Computed values

rhombohedral Lu2Te3 (R-3), neutral point defect Cu_i, supercell of 30 atoms
functional: r2SCAN+rVV10
remark: doubtful
net spin magnetization integrated over the cell: 0.000 μB
highest spin magnetic moment among all atomic sites: 0.000 μB

monoclinic CaSrBa4O6 (C2/m)
functional: DFT-r2SCAN
Hill-averaged shear modulus G_H: 42.76 GPa
Young's modulus (Voigt–Reuss–Hill average): 109.0 GPa
Poisson's ratio (Voigt–Reuss–Hill average): 0.275
v_L (polycrystal): 4.984 km/s
polycrystalline shear wave velocity: 2.778 km/s
Debye temperature derived from elastic moduli: 343.3 K

tetragonal Ag2PdY3(1 1 0) surface (P4/mmm), slab thickness = 10.0 Å
functional: optB86b-vdW
remark: doubtful: it includes the strain energy of another functional's geometry
surface energy σ: 1.20 J/m^2

rhombohedral PtMg4Si2(11-20) surface (R-3m), slab thickness = 11.0 Å
functional: optB88-vdW
mean density of states in a window of roughly ±0.2 eV centred on E_F: 0.440 states/eV per atom

tetragonal Ni2HfSi2 (I4/mmm), point defect Ge_Ni, 1 out of 10
functional: DFT-r2SCAN
mean density of states in a window of roughly ±0.4 eV centred on E_F: 0.381 states/eV per atom

trigonal AlAuNiZr(10-10) surface (P-3m1), slab thickness = 3.7 Å
functional: HISS+SOC
calculated VBM–CBM gap: 0.00 eV

monoclinic Ga8PAs6Sb (Pm), neutral point defect V_Ga (site 3 of 8), 32-atom supercell, referenced to the pure elements
functional: DFT (LDA)
remark: doubtful: it includes the strain energy of another functional's geometry
E_f: 3.17 eV

hexagonal Ga3PdLa3Ge2(10-10) surface (P-62m), slab thickness = 12.5 Å
functional: DFT-r2SCAN
calculated VBM–CBM gap: 0.00 eV

orthorhombic Zn5Pt6Zr(0 1 0) surface (Cmmm), slab thickness = 18.0 Å
functional: HISS
remark: doubtful: it includes the strain energy of another functional's geometry
surface energy σ: 1.85 J/m^2

Ti8O15 (P-1), F substituting for O (site 14 of 15), 1 in 30
functional: DFT-HSE06
remark: doubtful: the cell isn't fully relaxed
energy of substitution: -0.53 eV

orthorhombic Cu2MgSiSe4 (Pmn2_1), point defect Mn_Cu, 1 out of 8
functional: RS-DDH
remark: doubtful: the moment doesn't fit the electron count, so bands are partly filled on this k-mesh
calculated widest band gap in the vicinity of the Fermi level: 1.542 eV
calculated energy gap between occupied and unoccupied states: 0.000 eV
net spin magnetization integrated over the cell: 4.25 μB
highest spin magnetic moment among all atomic sites: 4.226 μB

orthorhombic B5N4As (Imm2), point defect Cd_B (next to 4 N), 1 out of 25
functional: DFT-HSE06
mean density of states in a window of roughly ±0.4 eV centred on E_F: 0.031 states/eV per atom

trigonal Sn4Pb2Se5Te (P3m1)
functional: DFT-HSE06
calculated widest band gap in the vicinity of the Fermi level: 0.449 eV
calculated energy gap between occupied and unoccupied states: 0.449 eV

cubic Al16Ir7Ti6 (Fm-3m)
functional: r2SCAN+SOC
E_f: -0.84 eV/atom

tetragonal AgK4Cl5(1 0 0) surface (I4), slab thickness = 9.5 Å
functional: DFT-r2SCAN
calculated smallest valence-to-conduction band gap at the same k-point: 3.989 eV

orthorhombic SnIn2Ni5 (Cmmm)
functional: PET-OMat-S (machine-learned potential)
V/N: 14.4 Å^3/atom